DFT results

| Formula | Symmetry | System | Method | Remark | Result |
|---|---|---|---|---|---|
| Mg$_8$In | #139 | V$_\text{Mg}^{0}$ (next to 2 In and 10 Mg), supercell size: 27 atoms | r²SCAN | - | mean outward relaxation of the nearest neighbours around the defect -0.022 angstrom; largest host-atom relaxation distance 0.121 angstrom |
| (001) NbVB surface | #139 | 13.0 Å slab | GGA-PBEsol | - | average DOS within approximately ±0.2 eV of the Fermi level 0.768 states/eV per atom |
| CaRuAsF | P4/nmm | - | GGA-PBEsol | - | average DOS within approximately ±0.2 eV of the Fermi level 0.241 states/eV per atom |
| (010) MgCdHgS$_3$ surface | #44 | 6.2 Å slab | HSE | - | surface energy per unit area 0.43 J/m^2 |
| Ag$_4$Al$_3$ | #107 | Pb$_\text{Al}$ (site 1 of 3), substituted fraction x = 1/15 | GGA-PBEsol | doubtful | ΔE$_{sub}$ 0.93 eV |
| (110) AuInSn surface | #216 | 11.7 Å slab | LDA | - | average DOS within approximately ±0.2 eV of the Fermi level 0.442 states/eV per atom |
| CrSnO2 | R-3m | S substituting for O, 1 in 14 | LDA | - | average DOS within approximately ±0.4 eV of the Fermi level 0.276 states/eV per atom; DOS spin polarization near E$_F$ 52.56 %; total spin magnetic moment of the cell 20.39 Bohr magnetons; maximum local spin moment 2.825 Bohr magnetons |
| (010) Y$_4$AlSe$_2$ surface | #63 | 13.2 Å slab | HISS | - | average DOS within approximately ±0.2 eV of the Fermi level 0.643 states/eV per atom |